DFT results

| compound | space group | system | method | remark | result |
|---|---|---|---|---|---|
| Bi2SiO5 | Cmc21 | - | Meep, on r2SCAN with the gap of HSE06 | - | wire grid polarizer contrast ratio at 193 nm 37.4 dB; WGP transmission T (λ = 193 nm) 22 % |
| RbK3Ta4O12 | Im-3m | - | a fit to the RPA's screening (on r2SCAN's bands) | - | inverse screening radius 1.40 Å⁻¹ |
| BeThSi (11-24) surface | P6<sub>3</sub>/mmc | - | r²SCAN | - | workfunction 3.44 eV |
| W<sub>3</sub>Nb<sub>2</sub>HfMgLi<sub>2</sub>O<sub>18</sub> | P1 | - | r²SCAN | - | high-frequency dielectric constant ε<sub>∞</sub> 4.84; frequency of the lowest-lying optic mode at the zone centre 80 cm⁻¹; highest phonon frequency at Γ with the non-analytical term correction 977 cm⁻¹; mean wavenumber of the polar vibrational modes 178 cm⁻¹ |
| WTaBaCsO<sub>6</sub> | F-43m | - | r2SCAN, for the best-conducting or the mean polarisation | above a zero of ε1 at 0.70 eV that is too damped to count | ħω_p of the lowest plasmon (most conductive polarisation or polarisation average) 1.85 eV |
| GaCo<sub>4</sub>LiO<sub>8</sub> | R-3m | - | r2SCAN+U | - | lattice thermal conductivity along the a axis at 300 K from the Boltzmann transport equation with r2SCAN+U 59.92 W/m·K; r2SCAN+U phonon thermal conductivity in the b direction at 300 K from the Boltzmann transport equation 59.92 W/m·K; phonon thermal conductivity in the c direction at 300 K from the BTE with r2SCAN+U force constants 60.43 W/m·K; maximum directional κ<sub>L</sub> at 300 K from the r2SCAN+U phonon Boltzmann transport equation 60.43 W/m·K; Λ<sub>50</sub> (r2SCAN+U phonon BTE, 300 K) 249.4 nm; average lattice thermal conductivity of the isotopically pure crystal at 300 K (BTE, r2SCAN+U) 60.89 W/m·K |
| palladium diphosphide | Pa-3 | - | HSE | - | calculated minimum direct energy gap 1.09 eV |
| Sn<sub>2</sub>In<sub>3</sub>Cd<sub>6</sub>Cu<sub>3</sub>S<sub>14</sub> | P1 | - | r2SCAN+rVV10 | - | shear modulus μ 19 GPa; E-modulus 50 GPa |
| NaGaTe2 | I-42d | - | r2SCAN+rVV10 | - | theoretical density 4.39 g cm⁻³; cohesive energy per atom 2.98 eV atom⁻¹ |
| FeSbO3 | Pnma | - | r2SCAN+U | - | largest atomic magnetic moment 3.95 μB; spontaneous magnetization 0.00 T; energy of the lowest non-ferromagnetic order relative to the ferromagnetic state -140 meV per magnetic atom |
| molybdenum oxytrifluoride | Imm2 | temperature: 300 | r2SCAN+U+rVV10 | without scattering by spins | maximum directional κ<sub>L</sub> at 300 K from the r2SCAN+U phonon Boltzmann transport equation 6.88 W/m·K; average lattice thermal conductivity of the isotopically pure crystal at 300 K (BTE, r2SCAN+U) 3.98 W/m·K; lattice thermal conductivity along the a axis at 300 K from the Boltzmann transport equation with r2SCAN+U 6.88 W/m·K; r2SCAN+U phonon thermal conductivity in the b direction at 300 K from the Boltzmann transport equation 2.02 W/m·K; phonon thermal conductivity in the c direction at 300 K from the BTE with r2SCAN+U force constants 2.94 W/m·K |
| PbGe<sub>5</sub>O<sub>12</sub> (010) surface | P2 | - | r²SCAN | - | E<sub>surf</sub> 1.25 J/m^2 |